Calculated properties

mercuric bromide (HgBr$_2$) [No. 62]; hybrid DFT (HSE06); calculated band gap 3.27 eV; vs measured: HgBr2 (Cmc21): band gap = 3.5 eV (end member of Hg(BrxI1-x)2)
Rb$_2$FeO$_3$ [No. 12]; r2SCAN+U; density 3.71 g/cm³; energy above competing phases 119 meV/atom